First-principles data

| Formula | Symmetry | System | Method | Energy of formation [eV/atom] |
|---|---|---|---|---|
| Zn3HfO5 | P21/c | - | r²SCAN | -2.33 |
| Mg3VN2Se2 | P21/m | - | r²SCAN+rVV10 | -1.29 |
| Co2CuGe3 | Pmc21 | - | r²SCAN | -0.01 |
| CsLiMgH4 | P-6 | - | r²SCAN | -0.34 |
| Ag2ZnRuO4 | C2/m | - | r²SCAN | -0.90 |
| ZnGaPO | P21 | - | r²SCAN+rVV10 | -1.05 |
| Cu5GaO4 | P-3m1 | no spin | r²SCAN | -0.83 |
| Sr3SnOSe4 | Pca21 | - | r²SCAN | -1.95 |
| Co(CO3)F | Pnma | - | r²SCAN+U+rVV10 | -1.51 |
| ZnIn2SnO6 | R3 | - | r²SCAN+rVV10 | -1.84 |
| Sc3O4 | P-3m1 | - | r²SCAN | -3.54 |
| RuReO4 | Pnc2 | - | r²SCAN | -1.43 |
| Zn5Fe2O8 | R3m | - | r²SCAN+U | -1.67 |
| NiCr3O6 | P-1 | - | r²SCAN+U | -2.03 |
| NaSr8Ta3O15 | P3 | - | r²SCAN | -3.01 |
| In2MoO6 | C2/c | - | r²SCAN | -1.92 |
| Cu5FeAlRh5O13 | P3m1 | - | r²SCAN+U | -1.20 |
| MgHg2CoTe4 | I-42m | - | r²SCAN+rVV10 | -0.31 |
| Cu2Be2O5 | Pca21 | - | r²SCAN | -1.60 |
| MnCoGe2 | Cmcm | - | r²SCAN | -0.01 |
| Mn2Sc2Se5 | I4/mmm | - | r²SCAN+rVV10 | -1.26 |
| NdMn2Si2 | I4/mmm | - | r²SCAN | -0.62 |
| Ru3S5F2 | Pc | - | r²SCAN+rVV10 | -1.02 |
| Mn3In2Ga2Al2Te12 | Pmm2 | - | r²SCAN+rVV10 | -0.45 |
| Bi14Mo5O36 | C2 | - | r²SCAN+rVV10 | -1.71 |
| 2H-barium nickelate | - | - | r²SCAN | -1.96 |
| half-Heusler YPdSb | F-43m | - | r²SCAN | -1.24 |
| Sc2GaTiO6 | Pbcm | - | r²SCAN+U | -3.30 |
| FeCo3 | P-6m2 | - | r²SCAN | 0.07 |
| KCaGd2Y3O5Cl6 | Cm | - | HSE06 | -2.93 |
| TiNb2As5 | C2/m | no spin | r²SCAN+rVV10 | -0.65 |
| Mn3Fe2Al3 | P63/mcm | - | r²SCAN | -0.19 |